First-principles data

Q: What does r²SCAN+rVV10 give for monoclinic MnBiO₂F (Cm, No. 8)?
A: The FM stabilisation energy against the most favourable competing order is -56 meV per magnetic atom.

Q: What does r²SCAN+U give for tetragonal TiSrO₂ (P4/nmm, No. 129)?
A: The FM stabilisation energy against the most favourable competing order is -108 meV per magnetic atom.

Task: estimate the r²SCAN+U result for monoclinic Fe₁₂V₅O₃₀P (C2, No. 5).
Answer: FM stabilisation energy against the most favourable competing order -71 meV per magnetic atom

Q: What does r²SCAN+U give for NaMnO2 (I41/amd)?
A: The FM stabilisation energy against the most favourable competing order is -45 meV per magnetic atom.

Task: estimate the r²SCAN+U result for monoclinic PdCuO₂ (P2/m, No. 10).
Answer: FM stabilisation energy against the most favourable competing order -16 meV per magnetic atom

Q: What does r²SCAN+U give for NiV2O5 (P-1)?
A: The FM stabilisation energy against the most favourable competing order is -6 meV per magnetic atom.

Task: estimate the r²SCAN+U result for orthorhombic trititanium pentoxide (Cmc2₁, No. 36).
Answer: FM stabilisation energy against the most favourable competing order -10 meV per magnetic atom

Task: estimate the r²SCAN+rVV10 result for trigonal Mn₂SrP₂ (P3̄m1, No. 164).
Answer: FM stabilisation energy against the most favourable competing order -384 meV per magnetic atom

Task: estimate the DFT (r2SCAN) result for tetragonal Fe₂NbLiP₂ (P4/nmm, No. 129).
Answer: FM stabilisation energy against the most favourable competing order -33 meV per magnetic atom

Task: estimate the r²SCAN+U result for triclinic WMn₂O₅ (P1̄, No. 2).
Answer: FM stabilisation energy against the most favourable competing order -14 meV per magnetic atom

Q: What does DFT (r2SCAN) give for LiZr8CoPd8Pb8 (P-42m)?
A: The FM stabilisation energy against the most favourable competing order is -7 meV per magnetic atom.

Task: estimate the DFT (r2SCAN) result for tetragonal RuCoBaO₅ (P4₂/mmc, No. 131).
Answer: FM stabilisation energy against the most favourable competing order -157 meV per magnetic atom

Q: What does DFT (r2SCAN) give for cubic trimanganese silicide (Pm3̄m, No. 221)?
A: The FM stabilisation energy against the most favourable competing order is -118.8 meV per magnetic atom.

Q: What does r²SCAN+U give for tetragonal U₂KO₆ (P4mm, No. 99)?
A: The FM stabilisation energy against the most favourable competing order is -12 meV per magnetic atom.

Task: estimate the DFT (r2SCAN) result for tetragonal MnErSi (P4/nmm, No. 129) (remark: 4f moments left out).
Answer: FM stabilisation energy against the most favourable competing order -154 meV per magnetic atom

Task: estimate the DFT (r2SCAN) result for monoclinic CaNF (C2/m, No. 12).
Answer: FM stabilisation energy against the most favourable competing order -94 meV per magnetic atom

Task: estimate the r²SCAN+U result for CuFeRh2O5 (P-6m2).
Answer: FM stabilisation energy against the most favourable competing order -295 meV per magnetic atom

Task: estimate the DFT (r2SCAN) result for orthorhombic Co₃Mn₂VB₃ (Pmma, No. 51).
Answer: FM stabilisation energy against the most favourable competing order 58 meV per magnetic atom

Q: What does r²SCAN+U give for triclinic MoFeO₃ (P1̄, No. 2) (remark: the magnetic order is undecided)?
A: The FM stabilisation energy against the most favourable competing order is -72 meV per magnetic atom.